DFT results

formula	symmetry	system	functional	remark	result
reaction Ru(Me-amd)2(CO)2* → Ru(CH3NC(CH3)NCH2)(Me-amd)(CO)2* + H* on Ru(0001) precovered with 5.7 NH per nm²	-	1.59 nm² cell, Me-amd: N,N'-dimethylacetamidinate	RPBE//rev-vdW-DF2	the clean surface was searched harder than the layer	transition-state energy relative to that on the clean surface, both referenced to the gas phase 1.79 eV
monoclinic HfO2	-	defect pair of an oxygen monovacancy and a strontium dopant on a hafnium site, charge -1, spin 1/2, on the O site with 3 Hf at a mean 2.08 Å, about C1 symmetry, nucleus: O with 3 Hf at 2.06 to 2.13 Å, 2.13 Å from the atom with the most spin	PBEsol on HSE06 geometries	-	¹⁷O Fermi contact term -8.24 MHz; ¹⁷O anisotropic HFCC A_aniso (A∥ = A_iso + 2A_aniso) -2.10 MHz; ¹⁷O quadrupolar coupling constant CQ 0.80 MHz; net unpaired spin inside the atomic Voronoi polyhedron 0.037 electrons
α-cristobalite SiO2(101) with 4.9 single silanols per nm²	-	reaction Al-O-H* + TiCl4 → Al-O-TiCl3* + HCl (next cycle's ligand exchange; following O-H* + AlMe3 → O-AlMe2* + CH4 and then O-AlMe2* + H2O → O-AlMe(OH)* + CH4 and then O-AlMe(OH)* + H2O → O-Al(OH)2* + CH4; the grafted Al is bonded to one O and one OH of the surface), 1.63 nm² cell	RPBE//r2SCAN+rVV10	r2SCAN+rVV10 missed its lab check on barriers; the starting surface has a lower form	barrier height ΔE‡ referenced to the adsorbed reactant state 0.19 eV; energy of the activated complex with the isolated reactants taken as zero 0.36 eV; activation barrier for the reverse reaction, starting from the adsorbed products 0.45 eV; effective barrier with desorption included (largest climb from any state to a later one along the reaction path) 0.36 eV
fluorine-passivated Si0.5Ge0.5(100)-2×1 surface with a single F bonded to every dimer atom	-	etch step F2(g) → F (on a further Si) + F (on the site's own Si), with the surface's Ge-Si and Si-Ge parted (the first reaction of F2 near the Si-Si back bond of (*Ge)(*Si)SiF2; once the site has reacted with 1 F2), at a site with one Si that starts bonded to F at 1.59, F at 1.59, Si at 2.34 and Ge at 2.38 Å, 1.22 nm² cell	r2SCAN+rVV10	one random arrangement of the alloy; the saddle may be that of another motion	scissile F–F bond length in the transition-state geometry 1.42 angstrom
gas-phase ion-pair formation e⁻ + NbF5(PMe3) → NbF5⁻ + PMe3⁺ + e⁻	-	-	r2SCAN-D4//ωB97X-D3(BJ)	not checked against measurements	reaction threshold energy from thermochemistry at 0 K 7.12 eV
NiGa	Pm-3m, cubic	decohesion between adjacent (100) planes, interlayer spacing 1.44 Å at the cut, Ga termination on one face and Ni on the other	r2SCAN	r2SCAN probably overstates the clean faces' magnetism	maximum atomic moment m_max at a rigid cleavage opening of 2.6 Å 0.38 μ_B; maximum atomic moment m_max at a rigid cleavage opening of 3.6 Å 0.42 μ_B; maximum atomic moment m_max in the large-separation limit of rigid cleavage 0.42 μ_B
ordered Hf0.5Zr0.5O2	Pc, monoclinic	defect pair of an oxygen monovacancy and a gallium dopant on a hafnium site, polar orthorhombic phase, Hf and Zr in alternate (001) planes, charge +2, spin 1/2, on the O site with 2 Hf and 1 Zr at a mean 2.11 Å, about C1 symmetry, nucleus: Zr with 7 O at 2.02 to 2.32 Å, 2.32 Å from the atom with the most spin	HSE06	the isotropic part is numerically unsure by about 3 MHz; the isotropic part lacks core polarization	⁹¹Zr principal hyperfine coupling constant of smallest magnitude 8.67 MHz; ⁹¹Zr hyperfine interaction tensor eigenvalue of second-largest magnitude 9.32 MHz; zirconium-91 principal hyperfine coupling (largest in magnitude) 10.3 MHz
TaN	P-62m, hexagonal	vacancy-assisted nickel migration, replacing tantalum, with a tantalum-site vacancy as its partner	r2SCAN	not checked against measurements; may not be converged with the cell's size	vacancy–solute binding energy, positive for attraction -0.25 eV
zinc-blende InP	F-43m	N on P's site next to interstitial H, charge 0, spin 1/2, about C3v symmetry, nucleus: P with 4 In at 2.55 Å, 2.55 Å from the atom with the most spin, mean of 3 alike	HSE06	-	net unpaired spin inside the atomic Voronoi polyhedron 0.062 electrons; net s-electron spin within the atom's projector augmented-wave sphere 0.006 electrons; p contribution to the site's PAW-sphere spin magnetisation 0.026 electrons; d-orbital spin population in the atom's PAW sphere 0.002 electrons
Ge–O bond breaking by H3PO4(aq) in the oxide of SiGe modeled as a Ge(OH)3-OSiH3 cluster	-	associative path, 1 extra explicit water, 1 M etchant	ωB97M-V/SMD//B3LYP-D4	this method missed its lab check	electronic part (gas phase) of the Gibbs activation barrier at 25 °C -74.4 kJ mol⁻¹; continuum solvation component of the Gibbs free energy barrier at 25 °C 48.2 kJ mol⁻¹; zero-point energy contribution to the Gibbs free energy of activation at 25 °C 4.9 kJ mol⁻¹; ΔH_therm contribution to ΔG‡(25 °C) -6.3 kJ mol⁻¹; −TΔS‡ at 25 °C 69.5 kJ mol⁻¹
elementary step RuCl4* + AlH2* → AlH2Cl* + RuCl3* on Al/Ru-terminated RuAl(110)	-	-	optB88-vdW//rev-vdW-DF2	the same calculation in rev-vdW-DF2 missed its lab check; further bonds break past the saddle	ΔE‡ from the separately adsorbed reactants 0.83 eV
bare GaN(10-10) surface	-	ordered monolayer of the phosphonic acid C6H2F5O3P (R-PO(OH)2 → RPO3H* + H*, R = pentafluorophenyl, H* on a surface anion), 2.43 × 10¹⁴ molecules/cm², 2 per cell	BEEF-vdW on rev-vdW-DF2 geometries	this kind of calculation missed its lab check; such changes were mostly too negative; protons moved, so the layer isn't quite the equation's product	work function change upon coating (vacuum level shift, no band bending) 1.94 eV
amorphous Al2O3 with 7.2 F atoms/nm²	-	O atom (bonded to H and O, and to Al of the surface) of intact adsorbed H2O2, adsorbed at a surface density of 0.90 × 10¹⁴ per cm²	HSE06 ΔSCF on r2SCAN+rVV10 geometries	its lab check passed, but had no case like this; one small patch, and a learned potential made the glass; the surface is metastable, as it has a lower form; a bond of the surface opens; less sure, as electrons probably drifted into a level that the hole pulls down	BE(O 1s) relative to E_vac of the surface prior to adsorption (single-line experimental calibration) 542.37 eV; oxygen 1s core-electron binding energy shift (ΔCEBE) from the same level in the substrate 4.65 eV
wurtzite AlN	P6_3mc, hexagonal	defect pair of a sulfur dopant on a nitrogen site and a calcium dopant on an aluminum site, lowest-energy structure taken separately for each charge	HSE06	not checked against measurements	(+1/0) level relative to the valence band maximum 0.76 eV; linear pressure coefficient of ε(+1/0) − E_VBM 2 meV/GPa; d(EC − ET)/dp, +1/0 level 42 meV/GPa
SiH4* on Si-terminated CoSi2(111) at a preadsorbed Cp coverage of 4.0 nm⁻²	-	A = 1.49 nm²	r2SCAN+rVV10//rev-vdW-DF2	the same calculation in rev-vdW-DF2 missed its lab check on clean surfaces; the layer has a lower arrangement that the search missed	adsorption energy ΔE_ads (exothermic negative) -0.27 eV
amorphous Ga-Zn-O with Ga:Zn = 1:2	-	Zn atom (bonded to 4 O; to 5 O without the defect; 3.89 Å from the defect) at an O vacancy (charge +2; the missing O was bonded to 1 Ga and 3 Zn; nearest metals Ga at 2.1 Å, Zn at 2.3 Å, Zn at 2.4 Å, Zn at 2.5 Å and Zn at 3.2 Å)	LAK on r2SCAN geometries	such values missed their lab check; a learned potential made the glass	electric quadrupole interaction constant C_Q(⁶⁷Zn) -21.3 MHz
β-Si3N4	P63/m	C on N's site next to a vacancy of N, on the N site with 3 Si neighbours at a mean 1.73 Å and the N site with 3 Si neighbours at a mean 1.74 Å, net spin 1 μB at charge -1 and 0 μB at charge -2, in a metastable form at charge -2	HSE06	the pair isn't bound at some charges; such energies were too low in their lab check	vertical emission energy for radiative electron capture at charge state -1 0.83 eV; vertical photoionisation energy for electron release from charge state -2 2.98 eV; Eem^vert (h⁺ capture, initial q = -2) 2.79 eV; Franck-Condon photoionization energy for hole release from charge -1 4.94 eV
Si diffusion within the Σ5 symmetric tilt grain boundary with (210) boundary plane and [001] tilt axis in fcc Ir	-	-	r2SCAN	this method missed its lab check	migration energy of the Si–vacancy pair on Ir sites along [001] 1.36 eV; migration energy of the Si–vacancy pair on Ir sites along [1-20] 2.07 eV; migration energy of the Si interstitial or interstitialcy along [001] 1.82 eV; migration energy of the Si interstitial or interstitialcy along [1-20] 2.20 eV
InAlP2 (P-4m2) with Si on 1.56% of the P sites (3.4×10²⁰ cm⁻³)	-	ordered alloy, periodic array of neutral dopants, at the undoped r2SCAN lattice, no spin-orbit coupling	r2SCAN	not checked against measurements	magnetic moment per dopant atom 0.98 μ_B; local magnetic moment of Si 0.13 μ_B; contribution of Si's neighbours to the magnetic moment 0.10 μ_B
an extra Y atom in porous organosilicate glass (SiCOH) with two methyl groups to three Si	-	Fermi level at mid-gap	HSE06 on r2SCAN geometries	not checked against measurements; the glass is a bond-switching model; a higher charge may be more stable	preferred charge state 1 e
β-Ga2O3	C2/m	Na on Ga's site, on the Ga site with 6 O neighbours at a mean 2.00 Å, net spin 1 μB at charge -1 and 0 μB at charge -2	HISS	the host also self-traps holes; such barriers missed their lab check, and real ones can be far lower	ΔEb for h⁺ capture (Marcus), initial charge state -2 0.08 eV
B3 AlAs	-	aluminum-on-arsenic antisite, overall spin moment 0 μB when the defect charge is +4, 1 μB when it is +3	r2SCAN	one charge is never the lowest (negative U); one charge would lose its carrier to a band; from an extrapolated curve; such barriers missed their lab check, and real ones can be far lower	classical thermal barrier for electron capture from the 1D configuration-coordinate model, starting charge state +4 1.66 eV
shorted capacitor of polar (Pca21) ZrO2 (001) on Ti-ended TiN(111) and under Mo(110)	-	8 cation planes thick, rock-salt TiN and bcc Mo strained to fit the film, abrupt single-domain model, polarization counted from cubic fluorite, polarized away from the top interface, at the interface that the polarization points away from	r2SCAN+rVV10	not checked against measurements	O(film)–Mo(electrode) contacts per unit interface area 18.8 per nm²; shortest O(film)–Mo(electrode) distance 2.08 angstrom; ⟨d⟩ of O(film)–Mo(electrode) contacts 2.19 angstrom; Zr(film)–Mo(electrode) contacts per unit interface area 27.5 per nm²; shortest Zr(film)–Mo(electrode) distance 2.92 angstrom; ⟨d⟩ of Zr(film)–Mo(electrode) contacts 3.40 angstrom
hexagonal La2O3	P-3m1	C on La's site, net spin 1 μB at charge 0 and 0 μB at charge -1, in a metastable form at charge 0	DD-r2SCAN	it has rearranged away from the named sites; one charge is never the lowest (negative U)	acceptor ionization energy (0/-1) 3.14 eV; (0/-1) level's depth below the conduction band minimum 2.89 eV
ordered Mg0.5Zn0.5O	Pmc2_1, orthorhombic	antimony dopant on a magnesium site, alloy with ordered site occupancies	r2SCAN	-	net atomic charge of Sb from Bader analysis, defect charge state +3 2.86 e; net atomic charge of Sb from Bader analysis, defect charge state +1 1.87 e
amorphous In-Zn-O with In:Zn = 2:1	-	O atom (bonded to 2 In and 2 Zn; 3.91 Å from the defect) at interstitial H (charge +1; as a hydroxyl; nearest metals In at 2.6 Å, In at 2.7 Å, In at 3.0 Å, In at 3.1 Å and In at 3.1 Å)	LAK on r2SCAN geometries	such values missed their lab check; a learned potential made the glass; includes a lasting rearrangement of the glass	nuclear quadrupole coupling constant C_Q of ¹⁷O -2.86 MHz
c-Si (Fd-3m) at a substitutional Ti doping level of 3.9×10²⁰ cm⁻³ (atomic fraction 0.781%)	-	periodic charge-neutral doping, pristine r2SCAN lattice constants, SOC not included	r2SCAN	the same calculation in HSE06 missed its lab check	calculated doping-induced band gap change between the host-like band edges -0.033 eV
hafnon (HfSiO4)	-	defect pair of an yttrium dopant on a hafnium site and a phosphorus dopant on a silicon site, lowest-energy structure taken separately for each charge	HSEsol	the supercell may bias an open shell's anisotropy; not checked against measurements	lowest of the three principal elastic dipole components, charge +1, Fermi level pinned to the VBM (positive = lattice dilation) 6.2 eV; intermediate principal value of the elastic dipole tensor (positive = expansive) for charge state +1, Fermi level at the VBM 10.9 eV; P1 in the +1 charge state for EF = Ev (elastic dipole principal values ordered P1 ≥ P2 ≥ P3, positive for dilatation of the crystal) 13.0 eV
amorphous Ga-Zn-O with Ga:Zn = 5:1	-	Ga atom (neighbours O at 1.84, 1.84 and 1.94 Å; H at 1.54 Å; nearest metal Ga at 2.96 Å; 1.54 Å from the defect) at an O vacancy holding one H (charge -1; as H on metal; the missing O was bonded to 3 Ga; nearest metals Ga at 1.8 Å, Ga at 1.8 Å, Ga at 1.9 Å, Zn at 3.6 Å and Ga at 3.6 Å)	HSE06 ΔSCF on r2SCAN geometries	not checked against measurements; a learned potential made the glass; metals trap two of the electrons; without the cell's charged background, about 0.2 eV higher per unit of positive charge	ΔBE(Ga 2p) relative to the Ga mean in the defect-free film -0.43 eV
ferroelectric Pca2_1 HfO2(001) film sandwiched between Mo-terminated MoN(0001) electrodes under short-circuit conditions	-	single-domain slab with 8 cation planes, MoN in the NiAs structure strained to fit it, atomically abrupt interfaces, polarization measured from the cubic fluorite structure	PBEsol with a finer k-mesh on r2SCAN+rVV10 geometries	the same calculation in r2SCAN+rVV10 missed its lab check; the electrode is strained by up to 5.7%; includes any change in the interface's bonding	change in electron Schottky barrier height on polarization reversal (P away from minus toward the electrode) -0.63 eV
gas-phase dissociative ionization e⁻ + CoCp(CO)(py) → Co(CO)(py)⁺ + Cp + 2 e⁻	-	py: pyridine	ωB97M-V//ωB97X-D3(BJ)	not checked against measurements; the double hybrid and the other functionals disagree; a ground state's spin is unsure	reaction threshold energy from thermochemistry at 0 K 8.28 eV
Mo_i in amorphous La2Si2O7	-	most stable site in each amorphous cell, cell-averaged	r2SCAN	not checked against measurements; a learned potential made the glass	(+5/+4) level relative to the valence band maximum 1.95 eV; (+4/+3) level relative to the valence band maximum 2.82 eV; (+3/+2) level relative to the valence band maximum 3.31 eV; (+2/0) level relative to the valence band maximum 3.58 eV